Computed values

An O atom (bonded to 3 In and 1 Ga; to 2 In and 1 Ga without the defect; 2.83 Å from the defect) at an O vacancy holding one H (charge +1; as H on metal; the missing O was bonded to 3 In and 1 Ga; nearest metals In at 2.1 Å, Ga at 2.1 Å, In at 2.4 Å, In at 2.6 Å and In at 3.3 Å) in amorphous In-Ga oxide (In:Ga = 2:1) was studied in HSE06 on r2SCAN geometries (remark: such values missed their lab check; a learned potential made the glass), where its ¹⁷O C_Q equals 4.63 MHz. Within r2SCAN with semicore states, an O atom (bonded to 2 In and 1 Ga at 1.90 to 2.14 Å) in amorphous 2:1:1 indium-gallium-zinc oxide (pristine, quenched model 3) (remark: such values missed their lab check; a learned potential made the glass) is found to have a ¹⁷O C_Q of 4.12 MHz. An O atom (bonded to 1 In, 1 Ga and 1 Zn; 3.33 Å from the defect) at an O vacancy (charge +2; the missing O was bonded to 2 In and 1 Ga; nearest metals Ga at 2.0 Å, In at 2.4 Å, Zn at 2.8 Å, Ga at 2.8 Å and In at 2.8 Å) in low-density a-InGaZnO4 model with ρ = 4.75 g·cm⁻³ was studied in HSE06 on r2SCAN geometries (remark: such values missed their lab check; a learned potential made the glass; includes a lasting rearrangement of the glass), where its ¹⁷O C_Q equals 4.77 MHz. Within r2SCAN with semicore states, an O atom (bonded to 1 In, 1 Ga and 1 Zn at 1.81 to 2.13 Å) in amorphous 3:2:1 indium-gallium-zinc oxide (pristine, quenched model 2) (remark: such values missed their lab check; a learned potential made the glass) is found to have a ¹⁷O C_Q of -5.20 MHz.